Simulation summary

Crystal	Space group	Functional	Result
Cu2GaBSe4	No. 82	HSE06	electronic part of the relative permittivity (ε_el) 7.76; refractive index n 2.79; linear birefringence 0.013; reflectivity below the band gap 0.222; high-frequency polarizability α_∞ 25.5 Å³ per formula unit
MgZnTeSe	No. 160	r2SCAN and r2SCAN+rVV10	electronic part of the relative permittivity (ε_el) 5.83; ionic part of the relative permittivity 2.57; refractive index n 2.41; linear birefringence 0.087; reflectivity below the band gap 0.172; high-frequency polarizability α_∞ 16.1 Å³ per formula unit
V3MoO6	No. 146	PBEsol+U	electronic part of the relative permittivity (ε_el) 7.86; ionic part of the relative permittivity 9.08; refractive index n 2.80; linear birefringence 0.030; reflectivity below the band gap 0.225; high-frequency polarizability α_∞ 17.4 Å³ per formula unit
Pt2SnS6	No. 12	HSE06	electronic part of the relative permittivity (ε_el) 8.89; refractive index n 2.98; linear birefringence 1.010; reflectivity below the band gap 0.248; high-frequency polarizability α_∞ 32.1 Å³ per formula unit
Sn7GeO16	No. 71	r2SCAN	electronic part of the relative permittivity (ε_el) 4.13; ionic part of the relative permittivity 7.80; refractive index n 2.03; linear birefringence 0.087; reflectivity below the band gap 0.116; high-frequency polarizability α_∞ 34.3 Å³ per formula unit
MnFeP4O12	No. 15	HSE06	electronic part of the relative permittivity (ε_el) 2.62; refractive index n 1.62; linear birefringence 0.020; reflectivity below the band gap 0.056; high-frequency polarizability α_∞ 18.6 Å³ per formula unit
Sc3SbO7	No. 20	HSE06	electronic part of the relative permittivity (ε_el) 4.07; refractive index n 2.02; linear birefringence 0.017; reflectivity below the band gap 0.114; high-frequency polarizability α_∞ 15.3 Å³ per formula unit
RbGd2CuS4	No. 63	r2SCAN and PBEsol	electronic part of the relative permittivity (ε_el) 6.99; ionic part of the relative permittivity 7.74; refractive index n 2.64; linear birefringence 0.325; reflectivity below the band gap 0.204; high-frequency polarizability α_∞ 30.5 Å³ per formula unit